Computed values

With r2SCAN meta-GGA, we obtain for an In atom (bonded to 6 O; 3.87 Å from the defect) at interstitial H (charge -1; as H on metal; nearest metals In at 2.0 Å, In at 2.0 Å, Zn at 2.6 Å, Zn at 3.0 Å and Ga at 3.2 Å) in amorphous oxide with a metal composition of In:Ga:Zn = 5:1:3 (remark: such values missed their lab check, which had only other elements; a learned potential made the glass; usually not the lowest form at this charge) a quadrupole coupling constant C_Q of ¹¹⁵In of 105 MHz and an asymmetry parameter of the nuclear quadrupole interaction of 0.18. Calculations on (CH₃)₃CNH₂* dissociation to CH₃C(CH₂)(CH₃)NH₂* + H* on F/Rh(111) with 9.9 F atoms/nm² (surface cell area 1.01 nm²) with harmonic transition-state theory on RPBE//rev-vdW-DF2 (remark: any barrier to entering the layer is left out; may be too fast, as any rise to the separated fragments isn't counted) yield a log10 of the reactive sticking probability at 300 °C, assuming no blocking by the layer of -6.3. Calculations on the pre-reactive complex for the protonolysis reaction IrCl₃ + H₂O₂ → Ir(OOH)Cl₂ + HCl in the gas phase (spin triplet) with ωB97X-D3(BJ) yield a ΔS with respect to the free reactants at 298 K and 1 bar of -161.4 J/(mol K), a Hirshfeld fragment charge (first reactant) of -0.20 e and an integrated spin density on the atoms of reactant 1 of 1.96. Calculations on the recoil ejection of H from the surface of Si(111), with one H on each top Si atom, then modified (added HF: 1.7 per nm²) (kick along the outward normal to the H atom, which has 1 H-Si bond to the surface and is outermost, 1.15 nm² cell at 0 K) with r2SCAN molecular dynamics (remark: this method missed its lab check on differences between elements' cohesive energies; from the kinematics of one elastic head-on hit from behind, so not a sputtering threshold) yield a binary-collision lower limit on the He ion energy needed for the threshold recoil of 6.78 eV, a binary-collision lower limit on the Ne ion energy needed for the threshold recoil of 24.0 eV, a binary-collision lower limit on the Ar ion energy needed for the threshold recoil of 45.4 eV, a binary-collision lower limit on the Kr ion energy needed for the threshold recoil of 92.8 eV, a binary-collision lower limit on the Xe ion energy needed for the threshold recoil of 144 eV and a min. e-beam energy for threshold recoil of 2.00 keV. Calculations on K_Al in AlN (net spin moment: 0 μB for charge 0, 1 μB for charge -1) with r2SCAN meta-GGA (remark: the spin is unsure; may be a broken-symmetry spin state; such energies were too low in their lab check) yield a vertical photoluminescence energy for electron capture at charge 0 of 3.19 eV, an E_opt (vertical), electron photoionization to the conduction band from charge -1 of 4.27 eV, a vertical emission energy for radiative capture of a hole by the defect in charge state -1 of 0.63 eV and a vertical photoionization energy for hole emission from charge state 0 of 1.72 eV. With r2SCAN molecular dynamics, we obtain for the recoil ejection of W from the surface of surface obtained by adding 4.7 H atoms per nm² to bare W(110) (W launched straight out along the surface normal, E_recoil = 11.54 eV, 10×W-W + 2×W-H bonds, 1.11 Å under the highest atom, A = 0.85 nm², T = 0 K, one run) a restoring force on the tungsten atom at t = 16.19 fs of 3.51 eV/Å, a restoring force on the tungsten atom at t = 31.59 fs of 3.23 eV/Å, a restoring force on the tungsten atom at t = 49.19 fs of 3.69 eV/Å, a restoring force on the tungsten atom at t = 68.99 fs of 3.72 eV/Å, a restoring force on the tungsten atom at t = 93.19 fs of 2.91 eV/Å and a restoring force on the tungsten atom at t = 123.84 fs of 1.99 eV/Å. With r2SCAN molecular dynamics, we obtain for the recoil ejection of F from the surface of surface obtained by adding 10.9 F atoms per nm² to bare Al(111) (momentum imparted along the outward normal to the topmost atom, F, held to the surface by 1 F-Al bond, 0.83 nm² surface cell at 0 K) (remark: not checked against measurements) an estimated outward translational energy of the desorbed F atom after a recoil of 8.906 eV of 1.00 eV and an estimated outward translational energy of the desorbed F atom after a recoil of 10.15 eV of 2.28 eV. Calculations on the reaction SiH₂I₂* → SiH₂I* + I* on Si-terminated IrSi(011) (axes b < a < c) precovered with 19.1 Ir per nm² (surface cell area 1.57 nm²) with r2SCAN+rVV10//rev-vdW-DF2 (remark: the same calculation in rev-vdW-DF2 missed its lab check on clean surfaces' barriers; the surface itself rearranges; an adsorbed state may be short-lived; the saddle is mainly another motion than the bond's breaking) yield an activation energy of the reverse reaction from the separately adsorbed products of 2.46 eV. With PBEsol with a finer k-mesh on r2SCAN+rVV10 geometries, we obtain for a shorted capacitor of wurtzite ZnO (0001) between Co(0001) electrodes (8 cation planes thick, hcp Co strained to fit the film, abrupt single-domain model) (remark: the same calculation in HSE06 missed its lab check; an electrode reconstructed; carriers spilled into the film in r2SCAN+rVV10, so barriers and fields reflect a pinned band edge, not the interface) an electron SBH at the interface on the tail side of the polarization vector of -0.70 eV, an electron barrier height for polarization directed toward the interface of 0.01 eV, a p-type Schottky barrier with polarisation pointing away from the interface of 1.40 eV and a p-type SBH (polarization into the interface) of 0.69 eV. Calculations on the gas-phase reaction Hf(N(CH3)2)3Cp + cyclo[OSiH2OSiH2] → Hf(OSiH2OSiH2(cyclo[CHCHCHCHCH]))(N(CH3)2)3 (second reactant: a molecular model of a siloxane ring of two Si; surface modeled: silica) with r2SCAN-D4//ωB97X-D3(BJ) (remark: not checked against measurements) yield a ΔrH(298 K) of -80.6 kJ/mol. With r2SCAN+rVV10//rev-vdW-DF2, we obtain for Ni(EtCp)2 adsorbed on Al/Ni-terminated NiAl(110) precovered with 21.9 Ni per nm² (1.64 nm² cell) (remark: the same calculation in rev-vdW-DF2 missed its lab check on clean surfaces; may include the slab's own magnetism; the program warned about an electronic state) a ΔE_ads (negative for stable adsorption) of -2.18 eV. With LAK on r2SCAN geometries, we obtain for an O atom (bonded to 1 In and 3 Zn at 1.88 to 2.14 Å) in non-crystalline In-Zn oxide of metal composition In:Zn = 1:3 (defect-free, melt-quenched sample 5) (remark: such values missed their lab check; a learned potential made the glass) a ¹⁷O NMR quadrupolar coupling parameter C_Q of -2.57 MHz. With PBE0-D3(BJ)/SMD//B3LYP-D4, we obtain for the reaction of the F⁻ anion with the silicon nitride model compound Si(OH)₃-NHSiH₃ to break the Si–N bond under aqueous conditions (2 added explicit waters, c(etchant) = 1 mol/L, along the associative path) (remark: this method missed its lab check; ωB97M-V's Si-N barriers are far below those from measured etch rates) a Δ‡G at 25 °C (greatest increase from the reactants or any preceding local minimum) of 54.0 kJ/mol and a lg(k/s⁻¹) per bond from Eyring theory at 25 °C and c(etchant) = 1 mol/L of 3.3. With G0W0@ωB97X-D3(BJ)//ωB97X-D3(BJ), we obtain for gaseous SiH3Ph (name: phenylsilane) (remark: not checked against measurements) a binding energy of occupied level 13, counted from the highest, with levels of like energy grouped of 23.6 eV and a binding energy of occupied level 14, counted from the highest, with levels of like energy grouped of 26.5 eV. With HSE06 hybrid DFT, we obtain for a Ti_Hf-Al_Si pair in zircon-type HfSiO₄ (ground-state configuration in each charge state) (remark: not checked against measurements) an Ω_rel for q = -1 with EF at the valence-band maximum of -1.8 Å³, a relaxation volume ΔV_rel of the -1 charge state, Fermi energy at the conduction band edge of -5.7 Å³, a formation energy shift per percent of tensile biaxial (001) strain, q = -1, at EF = EV of 125 meV/%, a lowest slope of formation energy vs. tensile strain among defect orientations, uniaxial stress along [100], charge -1, Fermi level at the valence band maximum of 57 meV/% and a strain coefficient of the formation energy (tension positive) for uniaxial loading along [100] with free lateral relaxation, most positive over orientations, charge -1, Fermi level at EV of 62 meV/%. With HSE06 hybrid DFT, we obtain for S_Si in zinc-blende SiGe (an ordered alloy, charge +1, spin 1/2, about Td symmetry, nucleus: Ge with 4 Si at 2.40 Å, 7.75 Å from the atom with the most spin, mean of 12 alike) (remark: the isotropic part lacks core polarization) an isotropic ⁷³Ge hyperfine constant of -2.02 MHz and a b(⁷³Ge) (hyperfine tensor with A∥ = a + 2b) of -0.10 MHz.